Computed values

sinoite (Si$_2$N$_2$O), nitrogen-site vacancy, net spin 0 μB at charge +3 and 1 μB at charge +2 by r2SCAN (remark: the same atoms are lower as another defect; one charge is never the lowest (negative U); such values missed their lab check) -> ΔE$_{rel}$ at q = +2, initial geometry q = +3 2.88 eV
monoclinic HfO$_2$ [P2$_1$/c], rhenium substituting for hafnium, net spin 2 μB at charge +1 and 3 μB at charge 0 by HISS (remark: a lower electronic state was found; such values missed their lab check) -> ΔE$_{rel}$ at q = +1, initial geometry q = 0 1.55 eV, Huang–Rhys factor in charge state +1, starting from the geometry of charge state 0 40, effective phonon energy at charge +1, +1/0 configuration coordinate 35 meV, ΔE$_{rel}$ at q = 0, initial geometry q = +1 1.81 eV, Huang–Rhys factor in charge state 0, starting from the geometry of charge state +1 64, effective phonon energy at charge 0, +1/0 configuration coordinate 25 meV
diamond cubic Si [Fd$\bar{3}$m], substitutional palladium complexed with a hydrogen interstitial, net spin 0 μB at charge +1 and 1 μB at charge 0 by r2SCAN (remark: such values missed their lab check) -> ΔE$_{rel}$ at q = +1, initial geometry q = 0 0.11 eV, Huang–Rhys factor in charge state +1, starting from the geometry of charge state 0 6.3, effective phonon energy at charge +1, +1/0 configuration coordinate 18 meV, ΔE$_{rel}$ at q = 0, initial geometry q = +1 0.09 eV, Huang–Rhys factor in charge state 0, starting from the geometry of charge state +1 6.0, effective phonon energy at charge 0, +1/0 configuration coordinate 15 meV
hexagonal GaN, indium substituting for gallium complexed with a nitrogen-site vacancy, net spin 0 μB at charge +1 and 1 μB at charge 0 by HSE06 (remark: from an extrapolated curve; such values missed their lab check) -> ΔE$_{rel}$ at q = 0, initial geometry q = +1 0.65 eV, Huang–Rhys factor in charge state 0, starting from the geometry of charge state +1 21